DFT results

Task: estimate the r2SCAN+U result for BaSr2Fe2O6 in I4/mmm (at 600 K).
Answer: median mean free path of heat-carrying phonons 8.2 nm, κ-weighted median phonon speed 3.0 km/s and median lifetime of the phonons responsible for heat conduction 2.5 ps

Q: What does r²SCAN give for cubic BaO₁₂Sn₄Zn₃ in Im3̄, no. 204 (T/K = 600)?
A: The median mean free path of heat-carrying phonons is 11 nm, the κ-weighted median phonon speed is 2.9 km/s and the median lifetime of the phonons responsible for heat conduction is 3.0 ps.

Task: estimate the r2SCAN+U result for monoclinic La₂NiO₆Sn in P2₁/c, no. 14 (T/K = 600).
Answer: median mean free path of heat-carrying phonons 25 nm, κ-weighted median phonon speed 2.9 km/s and median lifetime of the phonons responsible for heat conduction 7.3 ps

Task: estimate the r²SCAN result for orthorhombic Ir₂S₃ in Pbcn, no. 60 (T/K = 300).
Answer: median mean free path of heat-carrying phonons 130 nm, κ-weighted median phonon speed 2.9 km/s and median lifetime of the phonons responsible for heat conduction 49 ps

Task: estimate the r2SCAN+rVV10 result for Y2CBr2 in R-3m (at 300 K).
Answer: median mean free path of heat-carrying phonons 38 nm, κ-weighted median phonon speed 2.6 km/s and median lifetime of the phonons responsible for heat conduction 12 ps

Q: What does r²SCAN give for BaGa(BO3)F2 in P63/m (at 300 K)?
A: The median mean free path of heat-carrying phonons is 16 nm, the κ-weighted median phonon speed is 2.5 km/s and the median lifetime of the phonons responsible for heat conduction is 5.7 ps.

Task: estimate the r2SCAN+rVV10 result for MgCdTe2 in Pmc21 (at 300 K).
Answer: median mean free path of heat-carrying phonons 96 nm, κ-weighted median phonon speed 1.5 km/s and median lifetime of the phonons responsible for heat conduction 56 ps

Q: What does r2SCAN+rVV10 give for Sc2TeSe2 in Immm (at 600 K)?
A: The median mean free path of heat-carrying phonons is 12 nm, the κ-weighted median phonon speed is 2.3 km/s and the median lifetime of the phonons responsible for heat conduction is 5.4 ps.

Q: What does r²SCAN give for InSbO4 in P21/c (at 300 K)?
A: The median mean free path of heat-carrying phonons is 64 nm, the κ-weighted median phonon speed is 3.4 km/s and the median lifetime of the phonons responsible for heat conduction is 18 ps.

Task: estimate the r2SCAN+U result for orthorhombic InO₄W in Cmmm, no. 65 (T/K = 600).
Answer: median mean free path of heat-carrying phonons 21 nm, κ-weighted median phonon speed 3.2 km/s and median lifetime of the phonons responsible for heat conduction 5.8 ps

Q: What does r²SCAN give for ZnCN2 in I-42d (at 600 K)?
A: The median mean free path of heat-carrying phonons is 17 nm, the κ-weighted median phonon speed is 2.4 km/s and the median lifetime of the phonons responsible for heat conduction is 6.4 ps.

Q: What does r²SCAN give for cubic As₃Ca₃Y in P2₁3, no. 198 (T/K = 300)?
A: The median mean free path of heat-carrying phonons is 14 nm, the κ-weighted median phonon speed is 2.4 km/s and the median lifetime of the phonons responsible for heat conduction is 6.1 ps.

Task: estimate the r²SCAN result for orthorhombic Al₂N₂O₃SiSr in P2₁2₁2₁, no. 19 (T/K = 600).
Answer: median mean free path of heat-carrying phonons 1.5 nm, κ-weighted median phonon speed 2.4 km/s and median lifetime of the phonons responsible for heat conduction 0.91 ps

Q: What does r²SCAN give for Mg2GeO4 in Pnma (at 600 K)?
A: The median mean free path of heat-carrying phonons is 13 nm, the κ-weighted median phonon speed is 4.0 km/s and the median lifetime of the phonons responsible for heat conduction is 3.0 ps.

Q: What does r²SCAN give for In2IrO6 in Pnnm (at 600 K)?
A: The median mean free path of heat-carrying phonons is 20 nm, the κ-weighted median phonon speed is 2.3 km/s and the median lifetime of the phonons responsible for heat conduction is 7.6 ps.

Q: What does r2SCAN+U give for trigonal CoIrLaO₆ in P312, no. 149 (T/K = 300)?
A: The median mean free path of heat-carrying phonons is 18 nm, the κ-weighted median phonon speed is 2.5 km/s and the median lifetime of the phonons responsible for heat conduction is 7.8 ps.

Task: estimate the r2SCAN+rVV10 result for tetragonal Ba₂Ca₂OSb₂ in I4/mmm, no. 139 (T/K = 300).
Answer: median mean free path of heat-carrying phonons 31 nm, κ-weighted median phonon speed 2.2 km/s and median lifetime of the phonons responsible for heat conduction 14 ps

Q: What does r²SCAN give for rhombohedral AuGaS₂ in R3̄m, no. 166 (T/K = 600)?
A: The median mean free path of heat-carrying phonons is 23 nm, the κ-weighted median phonon speed is 2.8 km/s and the median lifetime of the phonons responsible for heat conduction is 7.5 ps.

Task: estimate the r²SCAN result for orthorhombic La₃S₆Sc in Pnnm, no. 58 (T/K = 600).
Answer: median mean free path of heat-carrying phonons 9.6 nm, κ-weighted median phonon speed 2.4 km/s and median lifetime of the phonons responsible for heat conduction 3.8 ps

Task: estimate the r²SCAN result for orthorhombic O₄S₃Y₄ in Amm2, no. 38 (T/K = 300).
Answer: median mean free path of heat-carrying phonons 21 nm, κ-weighted median phonon speed 3.1 km/s and median lifetime of the phonons responsible for heat conduction 7.0 ps

Task: estimate the r2SCAN+rVV10 result for trigonal As₄Ba₃Cu₂Zn₂ in P3̄m1, no. 164 (T/K = 300).
Answer: median mean free path of heat-carrying phonons 36 nm, κ-weighted median phonon speed 2.1 km/s and median lifetime of the phonons responsible for heat conduction 15 ps

Q: What does r2SCAN+U give for tetragonal CaMg₆NiO₈ in P4/mmm, no. 123 (T/K = 300)?
A: The median mean free path of heat-carrying phonons is 97 nm, the κ-weighted median phonon speed is 5.3 km/s and the median lifetime of the phonons responsible for heat conduction is 20 ps.

Q: What does r²SCAN give for trigonal F₆Li₂Si in P321, no. 150 (T/K = 300)?
A: The median mean free path of heat-carrying phonons is 14 nm, the κ-weighted median phonon speed is 3.0 km/s and the median lifetime of the phonons responsible for heat conduction is 4.5 ps.

Q: What does r²SCAN give for cubic Co₂MgS₄ in Fd3̄m, no. 227 (T/K = 600)?
A: The median mean free path of heat-carrying phonons is 47 nm, the κ-weighted median phonon speed is 3.5 km/s and the median lifetime of the phonons responsible for heat conduction is 13 ps.